Calculated properties

Formula & Symmetry & Functional & Result \\
\hline
MnIr5Al4 & P4/mmm & r²SCAN & abs(m_spin) on Mn (SOC) 3.92 Bohr magnetons \\
AgPtF6 & P-1 & r²SCAN & abs(m_spin) on Ag (SOC) 0.47 Bohr magnetons; net spin moment with SOC 0.95 μB per formula unit \\
Cu2Fe3Sn(PO4)6 & P1 & r2SCAN+U & abs(m_spin) on Cu (SOC) 0.77 Bohr magnetons; abs(m_spin) on Fe (SOC) 3.97 Bohr magnetons; net spin moment with SOC 2.00 μB per formula unit \\
TlNb3VCl11 & Pnma & r2SCAN+U & abs(m_spin) on Nb (SOC) 0.18 Bohr magnetons; abs(m_spin) on V (SOC) 2.45 Bohr magnetons \\
RbPuCl5 & C2/c & r2SCAN+rVV10 & abs(m_spin) on Pu (SOC) 3.64 Bohr magnetons; net spin moment with SOC 3.85 μB per formula unit \\
Heusler Co2MnSb & Fm-3m & r²SCAN & abs(m_spin) on Co (SOC) 1.29 Bohr magnetons; abs(m_spin) on Mn (SOC) 3.60 Bohr magnetons; net spin moment with SOC 6.00 μB per formula unit \\
AgPuSe2 & P-42_1m & r2SCAN+rVV10 & abs(m_spin) on Pu (SOC) 4.64 Bohr magnetons; net spin moment with SOC 4.85 μB per formula unit \\
CeSI & Pbca & r2SCAN+rVV10 & abs(m_spin) on Ce (SOC) 0.98 Bohr magnetons; net spin moment with SOC 0.99 μB per formula unit \\
Y2MgSn2 & Immm & r²SCAN & abs(m_spin) on Y (SOC) 0.23 Bohr magnetons; net spin moment with SOC 1.19 μB per formula unit \\
CoPuF6 & R-3 & r2SCAN+U & abs(m_spin) on Co (SOC) 2.65 Bohr magnetons; abs(m_spin) on Pu (SOC) 3.35 Bohr magnetons; net spin moment with SOC 0.84 μB per formula unit \\
KTl2Br4 & P2/m & r2SCAN+rVV10 & abs(m_spin) on Br (SOC) 0.13 Bohr magnetons \\
Li3Ce2USe6 & C2/m & r²SCAN & abs(m_spin) on Ce (SOC) 1.05 Bohr magnetons; abs(m_spin) on U (SOC) 2.47 Bohr magnetons; net spin moment with SOC 4.87 μB per formula unit \\